DFT results

## Ca and Ge co-doped wurtzite GaN (12.5% and 12.5% of cation sites, respectively), fully relaxed, single Ga36Ca6Ge6N48 SQS, single domain
r2SCAN results
remark: the same calculation in r2SCAN+rVV10 missed its lab check
d33 piezoelectric coefficient: 3.8 pm/V
d31 piezoelectric coefficient: -1.8 pm/V
d15 piezoelectric coefficient: -3.8 pm/V
thin-film piezoelectric coefficient d33,f along c, substrate-clamped: 2.63 pm/V

## polar o-Hf0.75Zr0.25O2 with 6.25% of the cations replaced by Ge, stress-free, one Hf23Zr7Ge2O64 SQS, monodomain, 1 = long axis, 3 = polarization direction with fluorite as the nonpolar reference
HSE06 results
remark: not checked against measurements; uncertain, as one strain is very soft
d33 piezoelectric coefficient: -2.8 pm/V
d31 piezoelectric coefficient: -11.1 pm/V
d32 piezoelectric coefficient: -0.5 pm/V
d15 piezoelectric coefficient: -13.5 pm/V
d24 piezoelectric coefficient: 7.4 pm/V